DFT results

According to r2SCAN+rVV10, Mo(CO)6 adsorbed on a full inhibitor layer of pyridine (bound by pyridine → pyridine*; 0.9 per nm²) on a-Al2O3 (7.2 OH/nm²) (slab cell with a surface area of 1.11 nm²) (remark: one patch of a glass that a learned potential made; the slab has a lower form) has a shortest distance from the molecule's O to the surface's H of 1.87 Å, a precursor Mo height relative to the top of the undisturbed layer (highest heavy atom) of -0.9 Å and a Bader charge of the adsorbate of -0.05 e.
At the r2SCAN+rVV10 level, (3-aminopropyl)triethoxysilane adsorbed on a-SiO2 (4.1 OH/nm²) (slab cell with a surface area of 1.45 nm²) (remark: one patch of a glass that a learned potential made; the slab has a lower form) shows a shortest distance from the molecule's O to the surface's H of 1.65 Å, a largest Si-O bond stretch on adsorption of 6 % and a Bader charge of the adsorbate of 0.10 e.